Calculated properties

* hafnium platinum sulfide (HfPtS4) [P-3m1, No. 164], -1% biaxial strain in the (0001) plane: LDA cell volume per atom 18.9 Å^3/atom
* MgGeBi2 [I-42d]: MACE-MPA-0 (machine-learned potential) E_f 0.12 eV per atom
* Na2LiAu3C6 [R32]: PBEsol bulk modulus B_0 39 GPa
* Se2Si [Ibam, No. 72], at 2 GPa: HSE06+D3 longest Se–X distance (X = first-shell neighbor) 2.265 Å, (V − V_0)/V_0 -14.25 %
* zinc silicide (Zn3Si) [Pmmm, No. 47]: PBEsol (remark: without LO-TO splitting) maximum zone-center phonon frequency (no LO-TO splitting) 212 cm^-1
* GdIr2Ga2 [I4/mmm]: MACE-MPA-0 (machine-learned potential) E_f -0.71 eV per atom
* Mn-Ru-Au-Al compound MnRuAuAl [F-43m, No. 216]: mBEEF magnetic moment 1.20 μ_B/atom
* CS3Sc4 [I4/mmm, No. 139]: r²SCAN a-axis lattice constant 5.091 Å, lattice constant c 10.26 Å, D_calc 3.597 g cm⁻³, average nearest-neighbor distance ⟨d_NN⟩ 2.429 Å
* ordered Ga0.5Al0.5N [Pmmn, No. 59]: evGW0@PBEsol calculated smallest valence-to-conduction band gap at the same k-point 3.913 eV
* CuAu-I ordered In0.5Ga0.5As [P-4m2, No. 115]: PBEsol frequency of the lowest Γ-point optical mode (negative values denote imaginary frequencies) 57.84 cm^-1, orientation-averaged phonon thermal conductivity at room temperature 18.09 W/(m K), κ_lat ⊥ c at room temperature 18.44 W/(m K), c-axis κ_lat at room temperature 17.38 W/(m K), mean phonon thermal conductivity κ_ph at room temperature, excluding phonon-isotope scattering 18.17 W/(m K); vs observed: In0.5Ga0.5As (alloy, F-43m): thermal conductivity 0.05 W/(cm K) (polycrystal, lattice part, minimum of the alloy series)
* Cd2MnS3 [P63mc]: HSE06 (remark: not the ground state) E_f -0.91 eV per atom
* C5NbSi2Ta2 [P3m1, No. 156]: HSE06 cell volume per atom 12.5 Å^3/atom
* ordered Rb0.5K0.5O [C2/c, No. 15], +1.5% uniaxial strain along [001]: HSE06 cell volume per atom 20.9 Å^3/atom
* Mo3As [Pm-3n], on the lattice of Nb3As: LDA (remark: doubtful) electronic density of states near the Fermi level (within about 0.2 eV) 0.796 states/eV per atom
* HfPdSi [Pnma]: SOGGA E_f -1.08 eV per atom
* Cs2O5Se2 [P1, No. 1]: SevenNet-l3i5 (machine-learned potential) cell volume per atom 27.7 Å^3/atom
* Ti-Mo-Cr compound Ti2MoCr [Fm-3m, No. 225]: PBEsol (remark: not the ground state; doubtful: two programs disagree under PBEsol) magnetic moment 0.51 μ_B/atom
* palladium platinum nickel telluride (PdPtNi2Te8) [C2/m, No. 12]: r²SCAN+D3(BJ) electronic density of states near the Fermi level (within about 0.4 eV) 0.478 states/eV per atom, max. Γ phonon freq. (computed cell) 215.6 cm^-1, energy relative to the composition-weighted average of PtNiTe4 and PdNiTe4 in their P2/m forms 0.875 meV atom⁻¹
* HKNaP [P3m1, No. 156]: MACE-MPA-0 (machine-learned potential) bulk modulus B_0 20 GPa
* sodium indium gallium hydride (Na2InGaH4) [Amm2, No. 38], +2.4% uniaxial strain along [001], other dimensions held: PET-OMat-S (machine-learned potential) (remark: without LO-TO splitting) maximum zone-center phonon frequency (no LO-TO splitting) 1576 cm^-1
* CNNb3O [Imm2, No. 44]: PBEsol E_f -1.24 eV per atom
* ordered Sc0.75In0.25N [Pmmn, No. 59]: r²SCAN frequency of the lowest Γ-point optical mode (negative values denote imaginary frequencies) 96.98 cm^-1, orientation-averaged phonon thermal conductivity at room temperature 12.34 W/(m K), mean phonon thermal conductivity κ_ph at room temperature, excluding phonon-isotope scattering 12.35 W/(m K)
* TiCuGa2 [C2/m]: PET-OMat-S (machine-learned potential) max. Γ phonon freq. (computed cell) 288.1 cm^-1
* Al5P4As [I-4m2], at 1 GPa: PBEsol cell volume per atom 20.7 Å^3/atom